Simulation summary

- transition state of the gas-phase reaction HfCpCl3 + Si(CH3)(OSiH3)3 → Hf(CH3)Cl3 + Si(OSiH3)3(cyclo[CHCHCHCHCH]), singlet path; second reactant: a molecular model of a methyl; surface modeled: a low-k organosilicate: ωB97X-D3(BJ) (remark: another of the model's groups binds in the highest saddle, which may lie too low) length of the developing silicon–carbon bond 2.47 angstrom, MBO of the forming Si–C bond 0.34
- intermediate in the aqueous cleavage of the Si-C bond of Si(OH)3-CH2SiH3 (a cluster model of SiC or SiCO) by F⁻, 4 further explicit waters, etchant at 1 mol/L, associative path; at this point: adduct: B3LYP-D4/C-PCM length of the Si–C bond to the leaving group 1.884 angstrom, length of the new Si-F bond 1.779 angstrom, ∠(new ligand–central atom–leaving group) 91 °
- transition state of the gas-phase ligand exchange Mo(CH2CHCH2)Cp(CO)2 + Si2H6 → MoHCp(CO)2 + CH2CHCH2SiH2SiH3, singlet pathway: ωB97X-D3(BJ) length of the developing silicon–carbon bond 2.08 angstrom, MBO of the forming Si–C bond 0.72
- gaseous SiPhF2, name: difluoro(phenyl)silicon: ωB97X-D3(BJ) silicon–carbon distance (centre to ligand) 1.855 angstrom, silicon–fluorine distance (centre to ligand) 1.602 angstrom, angle between the Si–C and Si–F bonds 109 °, θ(F–Si–F) 107 °
- the intermediate in the aqueous cleavage of the Si-C bond of SiF3-CH3 (a cluster model of a low-k organosilicate) by OH⁻, no further explicit waters, etchant at 1 mol/L, associative path; at this point: adduct: B3LYP-D4/C-PCM length of the Si–C bond to the leaving group 1.871 angstrom, length of the new Si-O bond 1.684 angstrom, ∠(new ligand–central atom–leaving group) 124 °
- post-reaction complex of the ligand exchange Rh(CH2CHCH2)3 + SiH(CH3)3 → RhH(CH2CHCH2)2 + Si(CH2CHCH2)(CH3)3 in the gas phase, multiplicity = 1: ωB97X-D3(BJ) Si-C internuclear distance for the bond formed in going from reactants to products 1.89 angstrom, Si-C MBO (bond formed on reaction) 1.03
- the product complex of the gas-phase reaction HfCpCl3 + Si(CH3)(OSiH3)3 → Hf(CH3)Cl3 + Si(OSiH3)3(cyclo[CHCHCHCHCH]), singlet; second reactant: a molecular model of a methyl; surface modeled: a low-k organosilicate: ωB97X-D3(BJ) Si-C internuclear distance for the bond formed in going from reactants to products 1.86 angstrom, Si-C MBO (bond formed on reaction) 1.01
- the reactant complex of the gas-phase reaction HfCpCl3 + SiCl(OSiH3)3 → HfCl4 + Si(OSiH3)3(cyclo[CHCHCHCHCH]), singlet; second reactant: a molecular model of a chloride; surface modeled: silica: ωB97X-D3(BJ) Si-C internuclear distance for the bond formed in going from reactants to products 4.25 angstrom, Si-C MBO (bond formed on reaction) 0.00
- third transition state in the aqueous cleavage of the Si-C bond of SiF3-CH3 (a cluster model of a low-k organosilicate) by OH⁻, 4 further explicit waters, etchant at 1 mol/L, associative path; at this point: Si-C breaks and H transfer: B3LYP-D4/C-PCM length of the Si–C bond to the leaving group 2.180 angstrom, absolute value of the imaginary frequency 1512 cm-1
- second intermediate in the aqueous cleavage of the Si-C bond of Si(OH)3-CH2SiH3 (a cluster model of SiC or SiCO) by HF with H3O⁺, 3 further explicit waters, etchant at 1 mol/L, its parts already together, dissociative path; at this point: with the bond broken and nothing in its place: B3LYP-D4/C-PCM length of the Si–C bond to the leaving group 3.623 angstrom
- the transition state of the gas-phase reaction Hf(CH3)2Cp2 + SiF(OSiH3)3 → Hf(CH3)Cp2F + Si(CH3)(OSiH3)3, singlet path; second reactant: a molecular model of a fluoride; surface modeled: silica: ωB97X-D3(BJ) length of the developing silicon–carbon bond 2.46 angstrom, MBO of the forming Si–C bond 0.35
- the transition state of the gas-phase ligand exchange B(CH3)3 + Si2H6 → BH(CH3)2 + CH3SiH2SiH3, singlet path: ωB97X-D3(BJ) length of the developing silicon–carbon bond 2.12 angstrom, MBO of the forming Si–C bond 0.56
- the second transition state in the aqueous oxidation of the Si-C bond of SiF3-CH3 (a cluster model of a low-k organosilicate) by H2SO5, 3 further explicit waters, etchant at 1 mol/L, its parts already together, multistep oxidation; at this point: C-O forms, Si-C breaks, O-O breaks and H transfer: B3LYP-D4/C-PCM length of the Si–C bond to the leaving group 2.021 angstrom, absolute value of the imaginary frequency 520 cm-1
- second intermediate in the aqueous cleavage of the Si-C bond of Si(OH)3-CH2SiH3 (a cluster model of SiC or SiCO) by acid hydrolysis with H3O⁺, 1 further explicit water, etchant at 1 mol/L, dissociative path; at this point: with the bond broken and nothing in its place: B3LYP-D4/C-PCM length of the Si–C bond to the leaving group 3.661 angstrom
- first transition state in the aqueous cleavage of the Si-C bond of Si(OSiH3)3-CH3 (a cluster model of a low-k organosilicate) by water, 3 further explicit waters, in pure water, associative path; at this point: Si-O forms and 2 H transfers: B3LYP-D4/C-PCM length of the Si–C bond to the leaving group 1.883 angstrom, absolute value of the imaginary frequency 386 cm-1, r(Si–O, forming) 1.824 angstrom, angle θ between the incipient bond and the bond to the leaving group (LG) 90 °
- first transition state in the aqueous cleavage of the Si-C bond of SiF3-CH3 (a cluster model of a low-k organosilicate) by OH⁻, 4 further explicit waters, etchant at 1 mol/L, associative path; at this point: Si-O forms and H transfer: B3LYP-D4/C-PCM length of the Si–C bond to the leaving group 1.815 angstrom, absolute value of the imaginary frequency 149 cm-1, r(Si–O, forming) 3.214 angstrom, angle θ between the incipient bond and the bond to the leaving group (LG) 81 °